Cl2CuNa (No. 156), (11-20) surface, d_slab = 6.1 Å; GGA-PBE; ⟨d_NN⟩ 2.359 Å; slab thickness d between the centres of the outermost atoms 4.644 Å; minimum atomic pair distance r_min 2.241 Å
graphite (carbon) (No. 194), 2D sheet, N = 5 layers; rev-vdW-DF2; ⟨d_NN⟩ 1.425 Å; thickness between the outermost atoms 13.37 Å; avg. interlayer spacing 3.341 Å